the CsCl-type RuAl(110) / Si-terminated fluorite NiSi2(111) junction, listed from the bottom up, strained by up to 1.4%, each crystal's close-packed rows turned from the last one's by 9°
functional: r2SCAN
remark: an idealized interface
areal net Bader charge density of the lower RuAl slab: -0.9 e/nm²
net Bader charge per area of the upper NiSi2: 0.9 e/nm²

CsCl-type RuAl(110) / 4 atomic planes of Mo2N (fcc metal with ordered N in half of its octahedral holes)(001) / CsCl-type RuAl(110) junction, stacking sequence from the bottom, 7:5:7 surface-cell match, coherency strain at most 1.2%, relative azimuthal rotation of close-packed rows between neighbours 9° then 9°
functional: r2SCAN
remark: an idealized interface
areal net Bader charge density of the lower RuAl slab: 0.5 e/nm²
areal Bader charge density of the Mo2N: -1.0 e/nm²
net Bader charge per area of the upper RuAl: 0.5 e/nm²